With r2SCAN+rVV10, we obtain for wurtzite Al0.67Sc0.33N with Y on 8.33% of the cation sites ((0001) film at +1% biaxial strain, one quasi-random Al28Sc16Y4N48 cell) a mean q_B(Al) of 2.49 e, a mean q_B(Sc) of 1.88 e, a mean q_B(Y) of 1.96 e and a mean q_B(N) of -2.24 e.

With r2SCAN+rVV10, we obtain for rock-salt Al₀.₈₃Sc₀.₁₇N doped with 4.17 at.% In (cation basis) (unstressed, disorder represented by a single Al₃₈Sc₈In₂N₄₈ quasirandom cell) a mean q_B(Al) of 2.53 e, a mean q_B(Sc) of 1.90 e, a mean q_B(In) of 1.72 e and a mean q_B(N) of -2.39 e.

With r2SCAN+rVV10, we obtain for layered hexagonal (held flat) AlN with B on 8.33% of the cation sites, with the dopants filling whole columns along c (stress-free, Al44B4N48 cell) a mean q_B(Al) of 2.53 e, a mean q_B(B) of 2.16 e and a mean q_B(N) of -2.50 e.

Calculations on wurtzite AlN with Lu on 16.7% of the cation sites ((0001) film at -1% biaxial strain, one quasi-random Al40Lu8N48 cell) with r2SCAN+rVV10 yield a mean q_B(Al) of 2.49 e, a mean q_B(Lu) of 1.93 e and a mean q_B(N) of -2.40 e.

With r2SCAN+rVV10, we obtain for layered hexagonal (held flat) AlN with Gd on 33.3% of the cation sites (clamped to the wurtzite phase's (0001) plane at 0% biaxial strain, one quasi-random Al32Gd16N48 cell) a mean q_B(Al) of 2.48 e, a mean q_B(Gd) of 1.85 e and a mean q_B(N) of -2.27 e.

Calculations on wurtzite Al₀.₆₇Sc₀.₃₃N alloyed with Ga at 16.7% of the cation sites ((0001) epitaxial film, -1% biaxial strain, alloy modeled by one Al₂₄Sc₁₆Ga₈N₄₈ SQS) with r2SCAN+rVV10 yield a mean q_B(Al) of 2.49 e, a mean q_B(Sc) of 1.88 e, a mean q_B(Ga) of 1.64 e and a mean q_B(N) of -2.15 e.

Calculations on wurtzite AlN with Mg on 12.5% of the cation sites and Sn on 12.5% of the cation sites (stress-free, one quasi-random Al36Mg6Sn6N48 cell) with r2SCAN+rVV10 yield a mean q_B(Al) of 2.50 e, a mean q_B(Sn) of 2.02 e, a mean q_B(Mg) of 1.70 e and a mean q_B(N) of -2.34 e.

With r2SCAN+rVV10, we obtain for planar-constrained hexagonal h-Al₀.₇₅Sc₀.₂₅N with 2.08% of the cations replaced by In (unstressed, disorder represented by a single Al₃₅Sc₁₂InN₄₈ quasirandom cell) a mean q_B(Al) of 2.51 e, a mean q_B(Sc) of 1.88 e, a mean q_B(In) of 1.63 e and a mean q_B(N) of -2.34 e.

With r2SCAN+rVV10, we obtain for wurtzite Al0.75Sc0.25N with Mg on 2.08% of the cation sites and O on 2.08% of the anion sites (stress-free, one quasi-random Al35Sc12MgN47O cell) a mean q_B(Al) of 2.50 e, a mean q_B(Sc) of 1.89 e, a mean q_B(Mg) of 1.70 e, a mean q_B(N) of -2.34 e and a mean q_B(O) of -1.59 e.

Calculations on wurtzite Al0.67Sc0.33N with Gd on 12.5% of the cation sites (stress-free, one quasi-random Al26Sc16Gd6N48 cell) with r2SCAN+rVV10 yield a mean q_B(Al) of 2.49 e, a mean q_B(Sc) of 1.88 e, a mean q_B(Gd) of 1.86 e and a mean q_B(N) of -2.21 e.

Calculations on layered hexagonal (held flat) AlN with Er on 33.3% of the cation sites (stress-free, one quasi-random Al32Er16N48 cell) with r2SCAN+rVV10 yield a mean q_B(Al) of 2.49 e, a mean q_B(Er) of 1.89 e and a mean q_B(N) of -2.29 e.

Calculations on wurtzite AlN co-doped with Ga (4.17% of cation sites) and Y (4.17% of cation sites) (unstressed, disorder represented by a single Al₄₄Ga₂Y₂N₄₈ quasirandom cell) with r2SCAN+rVV10 yield a mean q_B(Al) of 2.50 e, a mean q_B(Ga) of 1.64 e, a mean q_B(Y) of 1.97 e and a mean q_B(N) of -2.44 e.